Computed values

When the gas-phase reaction Co(CF3)(CO)4 → Co(CO)4 + CF3 is calculated with a collision-limit estimate on CCSD(T)//PBE0-D3(BJ) (remark: not checked against measurements; a large T1 diagnostic), the log10(k∞,max/s⁻¹) at 200 °C is -5.0, the log10(k∞,max/s⁻¹) at 300 °C is -0.6 and the log10(k∞,max/s⁻¹) at 400 °C is 2.5.
We ran a collision-limit estimate on PBE0-D3(BJ) on the gas-phase reaction Cr(guan)3 → Cr(guan)2 + guan (guan: N,N'-diisopropyl-2-dimethylamidoguanidinato) (remark: not checked against measurements) and found that its log10(k∞,max/s⁻¹) at 200 °C is -2.2, its log10(k∞,max/s⁻¹) at 300 °C is 2.0 and its log10(k∞,max/s⁻¹) at 400 °C is 5.0.